Calculated properties

Compound, Symmetry, System, Theory, Remark, Result
4H-SiC, P63mc, "Ti on Si's site next to interstitial N, 4H polytype, charge 0, spin 1/2, on the quasi-cubic site of Si, about Cs symmetry, nucleus: N with 1 C at 1.34 Å, 1 Si at 1.67 Å and 1 Ti at 1.92 Å, part of the defect and with the most spin", HSE06, "the sign means little, as η is near 1", quadrupole coupling eQVzz/h of ¹⁴N 1.98 MHz; field-gradient asymmetry η 0.97
θ-Al2O3, C2/m, "Si on Al's site, on the Al site with 4 O neighbours at a mean 1.77 Å, net spin 0 μB at charge +1 and 1 μB at charge 0", HSE06, one charge is never the lowest (negative U); from an extrapolated curve; such values missed their lab check, "relaxation energy (charge 0, from the geometry of charge +1) 2.09 eV; Huang Rhys factor (charge 0, from the geometry of charge +1) 31"
amorphous Ga-Zn oxide (Ga:Zn = 2:1), -, "O atom (bonded to 1 Ga and 2 Zn; 3.08 Å from the defect) at an O vacancy holding one H (charge +1; as H on metal; the missing O was bonded to 2 Ga and 1 Zn; nearest metals Ga at 1.9 Å, Zn at 2.0 Å, Ga at 2.5 Å, Ga at 2.5 Å and Zn at 3.5 Å)", r2SCAN, "not checked against measurements; a learned potential made the glass; includes a lasting rearrangement of the glass; without the cell's charged background, about 0.2 eV higher per unit of positive charge; with the core hole its sign may differ", initial-state O 1s binding-energy shift (relative to its element's mean in the defect-free film) -0.02 eV; initial-state O 1s binding-energy shift (relative to the same atom without the defect) 0.04 eV
AlSb (F-43m) with C on 1.56% of the Sb sites (2.7×10²⁰ cm⁻³), -, "periodic array of neutral dopants, at the undoped r2SCAN+rVV10 lattice", r2SCAN, not checked against measurements, mean linear lattice strain if the cell were freed -0.449 %; linear lattice strain per dopant density -16.76 Å³; calculated change in the band gap from the dopants' lattice strain alone -0.019 eV